| Compound | Symmetry | System | Method | Remark | Result | experimental value |
|---|---|---|---|---|---|---|
| Ge$_2$N$_2$O | - | (110)-oriented film, ≈9-Å-thick layer | r2SCAN meta-GGA | - | conduction band minimum below the vacuum level 5.04 eV | - |
| orthorhombic CoCuGe$_2$ | No. 31 | - | r2SCAN meta-GGA | - | average DOS within approximately ±0.2 eV of the Fermi level 0.395 states/eV per atom | - |
| hexagonal Nb$_2$CN | No. 187 | (11$\bar{2}$0)-oriented surface, film 7.4 angstroms in thickness | DFT (PBEsol) | - | specific surface energy 3.02 J/m^2 | - |
| orthorhombic WMoS$_4$ | No. 59 | two-dimensional structure, layer count 2 | DFT (PBE) | - | conduction band minimum below the vacuum level 3.99 eV | - |
| Ga$_2$TeSe | - | neutral vacant gallium site (Vac$_\text{Ga}$) (next to 1 Ga and 3 Te) in a sheet, simulation box of 36 atoms | DFT (PBEsol) | doubtful | WF 4.78 eV | - |
| zinc-blende cadmium selenide | - | - | PBE+D4 | - | computed minimum vertical band gap 0.555 eV | band gap = 1.7 eV (zincblende, 300 K) |
| vacancy-ordered double perovskite cesium platinum iodide | - | neutral platinum interstitial (Pt$_\text{i}$), 36-atom cell, chemical potentials of the pure elements | MACE-MPA-0 (machine-learned potential) | - | E$_f$ 0.46 eV | - |
| rhombohedral copper chromium diselenide | No. 160 | (11$\bar{2}$0)-oriented surface, film 3.7 angstroms in thickness | r2SCAN meta-GGA | doubtful: it includes the strain energy of another functional's geometry | specific surface energy 0.48 J/m^2 | - |
| hexagonal Na3Bi | P63/mmc | (0001) surface, 14.0 Å film | HSE06 hybrid DFT | doubtful: the k-mesh, or the interpolation on it, may be too coarse | WF 3.97 eV | - |
| monoclinic Ga$_4$AlP$_2$N$_3$ | No. 8 | - | r2SCAN meta-GGA | doubtful: it includes the strain energy of another functional's geometry | ΔH$_{mix}$ relative to Ga$_4$AlP$_5$ (Imm2) and Ga$_4$AlN$_5$ (Imm2) 222.3 meV per atom | - |
| anatase (titanium dioxide) | - | - | r2SCAN meta-GGA | - | computed largest gap near E$_F$ 2.538 eV; computed energy gap between occupied and unoccupied states 2.538 eV | band gap = 3.2 eV (anatase, bulk value) |
| Ni2P | P-62m | - | r2SCAN meta-GGA | - | average DOS within approximately ±0.4 eV of the Fermi level 0.493 states/eV per atom | - |